r2SCAN+rVV10 gives LaSF(001) [P4/nmm] on La2O2S(01-11) [P-3m1] a work of separation of 0.942 J/m2, a shortest nearest-neighbor distance across the interface of 2.42 angstrom and a dipole-induced potential shift at the interface of 1.45 eV.
r2SCAN+rVV10 gives Mn2Au(001) [I4/mmm] on W(110) [Im-3m], lattice match 3 a work of separation of 4.19 J/m2, a shortest nearest-neighbor distance across the interface of 2.45 angstrom and a contact potential difference Φ(film) − Φ(substrate) of -1.06 eV.